First-principles data

Crystal, System, Functional, Remark, ¹⁷O C_Q [MHz]
low-density a-InGaZnO4 (ρ = 5.53 g/cm³), "O atom (bonded to 3 In and 1 Ga; 3.33 Å from the defect) at an O vacancy (charge 0; the missing O was bonded to 3 In; nearest metals In at 1.8 Å, In at 2.3 Å, In at 2.3 Å, Ga at 3.6 Å and Zn at 3.6 Å)", HSE06 on r²SCAN geometries, such values missed their lab check; a learned potential made the glass, -3.26